First-principles data

YRh2B2C (100) surface (space group I4/mmm, No. 139), 3.7 Å film; DFT-r2SCAN; surface energy σ 1.98 J/m²
CrAs2 (space group C2/m), (100) surface, 11.5 Å film; DFT-r2SCAN (remark: doubtful: it includes the strain energy of another functional's geometry); surface energy σ 0.64 J/m²
ScNiP (100) surface (space group Pnma, No. 62), 6.3 Å film; DFT-PBEsol; surface energy σ 2.25 J/m²
Ni2SnSb (space group P-6m2), (11-20) surface, 9.8 Å film; DFT (LDA) (remark: doubtful: it includes the strain energy of another functional's geometry); surface energy σ 1.43 J/m²
NbIr3 (0001) surface (space group P63/mmc, No. 194), 8.9 Å film; rVV10+SOC; surface energy σ 2.81 J/m²
Sr2CrN3 (space group P-1), (001) surface, 6.0 Å film; DFT-HSE06; surface energy σ 0.87 J/m²
ZnO (zinc(II) oxide) (space group I4/m, No. 87), (110) surface plane, 11.6 Å film; DFT-r2SCAN; surface energy σ 0.58 J/m²
Cs2TaBr6 (space group P-3m1), (0001) surface, 12.5 Å film; PET-OMat-S (machine-learned potential); surface energy σ 0.01 J/m²
Fe3Si4 (010) surface (space group C2/m, No. 12), 7.2 Å film; DFT-PBEsol; surface energy σ 2.17 J/m²
TiNb3 (110) surface (space group Fm-3m, No. 225), 18.4 Å film; DFT-PBEsol; surface energy σ 2.18 J/m²
SnZn2Sb2 (space group I4cm), (100) surface, 4.2 Å film; BLYP (remark: doubtful: it includes the strain energy of another functional's geometry); surface energy σ 0.12 J/m²
LaRuGe (100) surface (space group P4/nmm, No. 129), 17.2 Å film; DFT-PBEsol; surface energy σ 1.31 J/m²